Calculated properties

beta-Sn-type InSb(100) surface, 8.7 Å thick film by PBEsol → electron work function 4.37 eV [measured: InSb (F-43m): work function = 4.62 eV]